Simulation summary

RPBE//r2SCAN+rVV10 predicts that the reaction H2O(g) → O(surface) + H2(g) on O adsorbed on clean Cu(110), coverage 8.4 nm⁻² (surface unit cell of 0.72 nm²) (remark: r2SCAN+rVV10 missed its lab check; a rebuilt layer, which a real surface needn't reach) has a coverage-averaged reaction energy, 0 → this coverage of 0.98 eV.

r2SCAN + transition-state theory gives vacant O site in amorphous In–Ga–Zn oxide (In:Ga:Zn = 2:1:3) (162-atom supercell, sample 7) (remark: a learned potential made the glass; not checked against measurements) an activation energy for defect diffusion (charge +2, 100–400 °C) of 1.50 eV and a log10 D0 (cm²/s), q = +2, 100–400 °C of -0.2.

DFT-LDA gives (Mg, O)-codoped GaN in the layered hexagonal structure (buckling fixed at zero, 4.17% cation and 4.17% anion substitution, respectively) (zero stress, one Ga₄₆Mg₂N₄₆O₂ special quasirandom structure (SQS)) (remark: the same calculation in HSE06 missed its lab check) a theoretical band-gap energy (counting any defect levels) of 1.7 eV.

r²SCAN predicts that an O atom (bonded to 4 In; 2.80 Å from the defect) at an O vacancy holding two H (charge +2; as one H on metal and a hydroxyl; the missing O was bonded to 1 In and 2 Ga; nearest metals Ga at 1.8 Å, Ga at 1.9 Å, In at 2.4 Å, Ga at 3.4 Å and In at 3.8 Å) in amorphous In-Ga oxide (In:Ga = 1:1) (remark: such values missed their lab check; a learned potential made the glass) has a C_Q (e²qQ/h) of ¹⁷O of 2.06 MHz and a quadrupolar asymmetry of 0.72.

r2SCAN on r2SCAN+rVV10 geometries predicts that the adsorbed product of the step Ge-O-H* + Hf(NMe2)4 → Ge-O-Hf(NMe2)3* + HNMe2 (earlier: GeCl4 binds at O-H and loses Cl as HCl, then H2O replaces the grafted group's Cl with OH, releasing HCl (three times)) on α-cristobalite SiO2(101) with 4.9 single silanols per nm² (coverage 0.61 per nm²) (remark: the product may have lower forms) has an E_vac(with adsorbate) − E_vac(without adsorbate) of -0.12 eV.

LAK on r2SCAN geometries predicts that an O atom (bonded to 2 In, 1 Ga and 1 Zn; 2.82 Å from the defect) at interstitial H (charge -1; as a hydroxyl; nearest metals Zn at 2.2 Å, Zn at 2.3 Å, Ga at 2.4 Å, In at 2.7 Å and In at 3.0 Å) in amorphous InGaZnO4 (remark: such values missed their lab check; a learned potential made the glass; it may ionize in a larger cell; metals trap two of the electrons, and in HSE06 such forms are almost never as stable as charge +1; includes a lasting rearrangement of the glass) has a C_Q (e²qQ/h) of ¹⁷O of 3.39 MHz.

r2SCAN + T-matrix and Boltzmann transport gives interstitial Fe in BN in F-43m (charge +2, no free-carrier scattering, 1e20 defects/cm³) (remark: this method missed its lab check on dopants that give free carriers; the defect's scattering is probably a little low; rough, as a distortion around the defect is nearly unstable) a lattice thermal conductivity (T = 300 K, boundary mean free path Λb = 20 nm) of 47.4 W/(m·K), a lattice thermal conductivity (T = 300 K, boundary mean free path Λb = 100 nm) of 92.3 W/(m·K) and a lattice thermal conductivity (T = 300 K, boundary mean free path Λb = 1000 nm) of 128 W/(m·K).

HSE gives interstitial Tc in diamond cubic Si in Fd-3m (charge -1, spin 1, about Td symmetry, nucleus: Si with 4 Si at 2.35 to 2.36 Å, 8.17 Å from the atom with the most spin, mean of 12 alike) (remark: sensitive to the k-mesh; the isotropic part lacks core polarization) an A_iso(²⁹Si) of -2.44 MHz and a ²⁹Si anisotropic HFCC A_aniso (A∥ = A_iso + 2A_aniso) of -0.20 MHz.